Co [P63/mmc], cleavage through a sheet of Cd on Co sites in the (0001) plane, 4.78 Cd per nm² or 1 per 4 primitive cells of the plane, neutral cell, cut between atomic planes 1.98 Å apart by GGA-PBEsol => maximum atomic moment m_max at a rigid cleavage opening of 2.2 Å 1.78 μ_B, max. atomic magnetic moment (rigid cleavage, fully separated) 1.77 μ_B
tantalum nitride (TaN) [P-6m2], substrate-free layer, 0.73 nm thick, parallel to the (11-20) plane, 5 ML thick by RPBE on rescaled r2SCAN geometries (remark: functionals differ widely on its moments) => highest atom-resolved magnetic moment 0.30 μ_B, lowest site magnetic moment (largest moment taken as positive) -0.30 μ_B, Σμ_i over all atoms in the 10-atom cell 0.00 μ_B
vanadium disilicide (VSi2) [P6_222], substrate-free layer, 0.35 nm thick, parallel to the (10-10) plane, 5 atomic planes, both surfaces truncated at the Si plane 0.64 Å above the next Si plane by RPBE on rescaled r2SCAN geometries (remark: functionals differ widely on its moments) => highest atom-resolved magnetic moment 0.78 μ_B, lowest site magnetic moment (largest moment taken as positive) -0.01 μ_B, Σμ_i over all atoms in the 8-atom cell 1.50 μ_B
Si [Fd-3m], cleavage through a sheet of interstitial N in the (111) plane, 1.95 N per nm² or 1 per 4 primitive cells of the plane, neutral cell, cut between atomic planes 2.36 Å apart by r²SCAN => maximum atomic moment m_max at a rigid cleavage opening of 0.25 Å 0.14 μ_B, maximum atomic moment m_max at a rigid cleavage opening of 0.45 Å 0.12 μ_B, maximum atomic moment m_max at a rigid cleavage opening of 0.65 Å 0.10 μ_B, maximum atomic moment m_max at a rigid cleavage opening of 0.9 Å 0.16 μ_B, maximum atomic moment m_max at a rigid cleavage opening of 1.4 Å 0.23 μ_B, maximum atomic moment m_max at a rigid cleavage opening of 2.2 Å 0.26 μ_B
rhodium (Rh) [Fm-3m], substrate-free layer, 1.76 nm thick, parallel to the (111) plane, 8-atomic-layer slab, ordered O adsorption on the top side at a coverage of 8 × 10¹⁴ atoms/cm² by r²SCAN (remark: magnetic here, unlike the bulk, perhaps spuriously; functionals differ widely on its moments) => highest atom-resolved magnetic moment 0.40 μ_B, lowest site magnetic moment (largest moment taken as positive) -0.05 μ_B, Σμ_i over all atoms in the 17-atom cell 1.03 μ_B
tantalum (Ta) [Im-3m], unsupported Ø 0.49 nm nanowire with [111] axial orientation, made, 3 atoms per period by PBEsol on rescaled r2SCAN geometries (remark: functionals differ widely on its moments) => highest atom-resolved magnetic moment 0.07 μ_B, lowest site magnetic moment (largest moment taken as positive) 0.02 μ_B, Σμ_i over all atoms in the 3-atom cell 0.11 μ_B
cobalt disilicide (CoSi2) [Fm-3m], unsupported Ø 0.85 nm nanowire with [100] axial orientation, made, modeled as a periodic Co8Si16 cell of 24 atoms by r²SCAN (remark: magnetic here, unlike the bulk, perhaps spuriously; functionals differ widely on its moments; a lower magnetic state may have been missed) => highest atom-resolved magnetic moment 1.45 μ_B, lowest site magnetic moment (largest moment taken as positive) -1.31 μ_B, Σμ_i over all atoms in the 24-atom cell 1.11 μ_B
nickel monoaluminide (NiAl) [Pm-3m], unsupported Ø 0.47 nm nanowire with [110] axial orientation, made, modeled as a periodic Al3Ni3 cell of 6 atoms by RPBE on rescaled r2SCAN geometries (remark: functionals differ widely on its moments; its moments gain little, and may vanish with more k-points) => highest atom-resolved magnetic moment 0.00 μ_B
zirconium nitride (ZrN) [Fm-3m], unsupported Ø 0.43 nm nanowire with [110] axial orientation, made, modeled as a periodic Zr2N2 cell of 4 atoms by r²SCAN (remark: magnetic here, unlike the bulk, perhaps spuriously) => highest atom-resolved magnetic moment 0.31 μ_B, lowest site magnetic moment (largest moment taken as positive) -0.02 μ_B, Σμ_i over all atoms in the 4-atom cell 0.58 μ_B
Al3Sc [Pm-3m], free-standing 0.46 nm diameter [111] nanowire, 7 atoms per repeat, as Al5Sc2 by r²SCAN (remark: partly reconstructed from the ideal cut; magnetic here, unlike the bulk, perhaps spuriously; its moments gain little, and may vanish with more k-points; a lower magnetic state may have been missed) => highest atom-resolved magnetic moment 0.10 μ_B, lowest site magnetic moment (largest moment taken as positive) 0.00 μ_B, Σμ_i over all atoms in the 7-atom cell 0.13 μ_B
ruthenium aluminide (RuAl) [Pm-3m], substrate-free layer, 0.43 nm thick, parallel to the (111) plane, atomic layers: 5, termination: Al on both faces by PBEsol on rescaled r2SCAN geometries (remark: functionals differ widely on its moments) => highest atom-resolved magnetic moment 0.00 μ_B
TiSi [Pnma], free-standing 0.48 nm diameter [001] nanowire, 6 atoms per repeat, as Ti3Si3 by r²SCAN (remark: partly reconstructed from the ideal cut; magnetic here, unlike the bulk, perhaps spuriously; functionals differ widely on its moments) => highest atom-resolved magnetic moment 0.86 μ_B, lowest site magnetic moment (largest moment taken as positive) -0.32 μ_B, Σμ_i over all atoms in the 6-atom cell 1.04 μ_B
cobalt monosilicide (CoSi) [P2_13], unsupported Ø 0.43 nm nanowire with [100] axial orientation, made, modeled as a periodic Co3Si3 cell of 6 atoms by RPBE on rescaled r2SCAN geometries (remark: partly reconstructed from the ideal cut; functionals differ widely on its moments) => highest atom-resolved magnetic moment 1.03 μ_B, lowest site magnetic moment (largest moment taken as positive) -0.89 μ_B, Σμ_i over all atoms in the 6-atom cell 0.95 μ_B
cobalt aluminide (CoAl) [Pm-3m], substrate-free layer, 0.42 nm thick, parallel to the (100) plane, atomic layers: 3, termination: Al on both faces by RPBE on rescaled PBEsol geometries => highest atom-resolved magnetic moment 0.64 μ_B, lowest site magnetic moment (largest moment taken as positive) 0.02 μ_B, Σμ_i over all atoms in the 3-atom cell 0.68 μ_B
copper (Cu) [Fm-3m], (111) cleavage through a layer of substitutional Ru on Cu sites, 1 Ru per 4 primitive in-plane unit cells (planar density 4.52 × 10¹⁴ cm⁻²), electrically neutral cell, fracture plane between layers initially 2.06 Å apart by r²SCAN => maximum atomic moment m_max at a rigid cleavage opening of 0.65 Å 0.89 μ_B, maximum atomic moment m_max at a rigid cleavage opening of 0.9 Å 1.03 μ_B, maximum atomic moment m_max at a rigid cleavage opening of 1.4 Å 1.12 μ_B, maximum atomic moment m_max at a rigid cleavage opening of 2.2 Å 1.13 μ_B, max. atomic magnetic moment (rigid cleavage, fully separated) 1.10 μ_B
PtAl [P213], free-standing 1.5 nm diameter [110] nanowire, 84 atoms per repeat, as Al42Pt42 by r²SCAN (remark: magnetic here, unlike the bulk, perhaps spuriously; functionals differ widely on its moments) => highest atom-resolved magnetic moment 0.14 μ_B, lowest site magnetic moment (largest moment taken as positive) -0.01 μ_B, Σμ_i over all atoms in the 84-atom cell 0.21 μ_B
titanium disilicide (TiSi2) [Fddd], unsupported Ø 0.56 nm nanowire with [001] axial orientation, made, a < b < c setting, 15 atoms per wire unit cell, composition Ti5Si10 by r²SCAN (remark: partly reconstructed from the ideal cut; magnetic here, unlike the bulk, perhaps spuriously) => highest atom-resolved magnetic moment 0.52 μ_B, lowest site magnetic moment (largest moment taken as positive) -0.28 μ_B, Σμ_i over all atoms in the 15-atom cell 0.02 μ_B
platinum (Pt) [Fm-3m], unsupported Ø 0.46 nm nanowire with [110] axial orientation, made, 3 atoms per period by RPBE on rescaled PBEsol geometries (remark: functionals differ widely on its moments; its moments gain little, and may vanish with more k-points) => highest atom-resolved magnetic moment 0.33 μ_B, lowest site magnetic moment (largest moment taken as positive) 0.18 μ_B, Σμ_i over all atoms in the 3-atom cell 0.84 μ_B
niobium arsenide (NbAs) [I4_1md], substrate-free layer, 1.77 nm thick, parallel to the (001) plane, 12 atomic layers thick, inequivalent surfaces, Nb termination on top by PBEsol on rescaled r2SCAN geometries => highest atom-resolved magnetic moment 0.77 μ_B, lowest site magnetic moment (largest moment taken as positive) -0.02 μ_B, Σμ_i over all atoms in the 12-atom cell 0.78 μ_B
WSi2 [I4/mmm], free-standing 1.65 nm diameter [110] nanowire, 72 atoms per repeat, as W24Si48 by RPBE on rescaled r2SCAN geometries (remark: functionals differ widely on its moments; its moments gain little, and may vanish with more k-points) => highest atom-resolved magnetic moment 0.14 μ_B, lowest site magnetic moment (largest moment taken as positive) 0.00 μ_B, Σμ_i over all atoms in the 72-atom cell 0.58 μ_B
tantalum arsenide (TaAs) [I4_1md], substrate-free layer, 1.12 nm thick, parallel to the (112) plane, 10 atomic layers thick, inequivalent surfaces, Ta termination on top by r²SCAN (remark: magnetic here, unlike the bulk, perhaps spuriously; functionals differ widely on its moments) => highest atom-resolved magnetic moment 0.59 μ_B, lowest site magnetic moment (largest moment taken as positive) -0.02 μ_B, Σμ_i over all atoms in the 20-atom cell 2.34 μ_B
titanium aluminide (TiAl) [P4/mmm], unsupported Ø 0.78 nm nanowire with [001] axial orientation, made, indices of the four-atom cell, 12 atoms per repeat, as Al6Ti6 by PBEsol on rescaled r2SCAN geometries => highest atom-resolved magnetic moment 1.01 μ_B, lowest site magnetic moment (largest moment taken as positive) -1.01 μ_B, Σμ_i over all atoms in the 12-atom cell 0.00 μ_B
tungsten (W) [Im-3m], unsupported Ø 1.04 nm nanowire with [110] axial orientation, made, 24 atoms per period by RPBE on rescaled r2SCAN geometries => highest atom-resolved magnetic moment 0.09 μ_B, lowest site magnetic moment (largest moment taken as positive) -0.01 μ_B, Σμ_i over all atoms in the 24-atom cell 0.26 μ_B
iridium (Ir) [Fm-3m], substrate-free layer, 1.11 nm thick, parallel to the (111) plane, 5 ML thick by r²SCAN (remark: its moments are unsure) => highest atom-resolved magnetic moment 0.00 μ_B